Calculated properties

Within r²SCAN+rVV10, Ag2GaAlTe4 (I-42m) is found to have a shear modulus of 16 GPa and a Young's modulus of 44 GPa. Within r²SCAN, tetragonal Ba3Bi4O12 (P4/mmm) is found to have a shear modulus of 67 GPa and a Young's modulus of 169 GPa. Within r²SCAN, rhombohedral C3N2Nb3ScZr (R3m) is found to have a shear modulus of 193 GPa and a Young's modulus of 469 GPa. Within r²SCAN, Zr9O2N4 (P-3c1) is found to have a shear modulus of 119 GPa and a Young's modulus of 299 GPa. Within r²SCAN+rVV10, trigonal Bi3Pb (P-3m1) is found to have a shear modulus of 18 GPa and a Young's modulus of 47 GPa. Within r²SCAN+rVV10, monoclinic Pb2Se5 (C2) is found to have a shear modulus of 15 GPa and a Young's modulus of 36 GPa. Within r²SCAN, triclinic F32V15 (P-1) is found to have a shear modulus of 47 GPa and a Young's modulus of 124 GPa. Within r²SCAN, tetragonal GeP is found to have a shear modulus of 59 GPa and a Young's modulus of 144 GPa.